orthorhombic Pd3Mg2Si (Cmmm) / DFT (r2SCAN) / Re(ε) at 633 nm -8.4 / Im(ε) at 633 nm 5.8
orthorhombic Al6IrRh5 (Cmmm) / DFT (r2SCAN) / Re(ε) at 633 nm 0.99 / Im(ε) at 633 nm 14